crystal & space group & case & functional & remark & result \\
\hline
aluminium nitride & - & beryllium–vacancy complex (Be$_{\mathrm{Al}}$–V$_{\mathrm{N}}$), charge +1, spin 1/2, about Cs symmetry, nucleus: N with 4 Al at 1.84 to 1.91 Å, 1.84 Å from the atom with the most spin, mean of 2 alike & r²SCAN on HSE06 geometries & - & quadrupolar coupling constant C$_Q$ for nitrogen-14 0.35 MHz; atomic spin population (Voronoi partitioning) 0.032 electrons \\
sinoite (disilicon dinitride oxide) & - & nitrogen–oxygen complex (N$_{\mathrm{O}}$–O$_{\mathrm{N}}$), charge +1, spin 1/2, about C1 symmetry, nucleus: N with 3 Si at 1.70 to 1.74 Å, 2.68 Å from the atom with the most spin & r²SCAN on HSE06 geometries & - & quadrupolar coupling constant C$_Q$ for nitrogen-14 -1.89 MHz; atomic spin population (Voronoi partitioning) 0.063 electrons \\
boron nitride & F$\bar{4}$3m, no. 216 & boron on the nitrogen site, charge +3, spin 1/2, about C1 symmetry, nucleus: N with 5 B at 1.58 to 1.71 Å, 1.7 Å from the atom with the most spin & r²SCAN on HSE06 geometries & this charge is never the stable one & quadrupolar coupling constant C$_Q$ for nitrogen-14 2.24 MHz; atomic spin population (Voronoi partitioning) 0.036 electrons \\
gallium(III) nitride & - & arsenic–lithium complex (As$_{\mathrm{N}}$–Li$_{\mathrm{Ga}}$), charge -1, spin 1/2, about C3v symmetry, nucleus: N with 3 Ga at 1.89 to 1.90 Å and 1 Li at 1.96 Å, 3.05 Å from the atom with the most spin, mean of 3 alike & r²SCAN on HSE06 geometries & - & quadrupolar coupling constant C$_Q$ for nitrogen-14 -1.79 MHz; atomic spin population (Voronoi partitioning) 0.098 electrons \\
elemental silicon & - & sulfur–nitrogen complex (S$_{\mathrm{Si}}$–N$_{\mathrm{i}}$), charge 0, spin 1/2, about Cs symmetry, nucleus: N with 3 Si at 1.71 to 1.77 Å, part of the defect, 5.34 Å from the atom with the most spin & r²SCAN on HSE06 geometries & the cell is far too small for this state & quadrupolar coupling constant C$_Q$ for nitrogen-14 -1.66 MHz; atomic spin population (Voronoi partitioning) 0.004 electrons \\
beta-trisilicon tetranitride & P6$_3$/m, no. 176 & palladium-for-silicon substitution, charge -2, spin 1, about Cs symmetry, nucleus: N with 2 Si at 1.66 Å and 1 Pd at 2.05 Å, 2.05 Å from the atom with the most spin & r²SCAN on HSE06 geometries & - & quadrupolar coupling constant C$_Q$ for nitrogen-14 -1.96 MHz; atomic spin population (Voronoi partitioning) 0.178 electrons \\
HfO2 & Pca21 & C on O's site next to N on O's site, charge 0, spin 1/2, on the O site with 4 Hf at a mean 2.18 Å and the O site with 4 Hf at a mean 2.18 Å, about C1 symmetry, nucleus: N with 1 C at 1.45 Å and 4 Hf at 2.13 to 2.53 Å, part of the defect, 1.45 Å from the atom with the most spin & HSE06 hybrid DFT & the electron may be partly the host's own; the sign means little, as η is near 1 & quadrupolar coupling constant C$_Q$ for nitrogen-14 -2.72 MHz; asymmetry parameter η 0.97 \\
β-gallia & C2/m, no. 12 & nitrogen–zinc complex (N$_{\mathrm{O}}$–Zn$_{\mathrm{Ga}}$), charge +3, spin 1/2, on the Ga site with 4 O at a mean 1.84 Å and the O site with 3 Ga at a mean 1.91 Å, about Cs symmetry, nucleus: N with 2 O at 1.36 Å, part of the defect and with the most spin & r²SCAN on HSE06 geometries & - & quadrupolar coupling constant C$_Q$ for nitrogen-14 4.64 MHz; atomic spin population (Voronoi partitioning) 0.639 electrons \\